- Mg2CaZnO4 in Pmm2: PBEsol (remark: doubtful: the cell and its end members may not have kept one structure) excess enthalpy over a mechanical mixture of Pmmn MgZnO2 and Pmmn MgCaO2 27.04 meV per atom